compound	functional	bulk-to-site segregation energy [eV]	Φ_Bn shift [eV]
substitutional Sb on Si site 1 (1 Ge and 3 Si neighbors) in layer 4 of the a-Ni0.50(Si,Ge)0.50/Si0.5Ge0.5 interface (sample 4)	HSE06 + spin-orbit coupling	-0.75	-0.780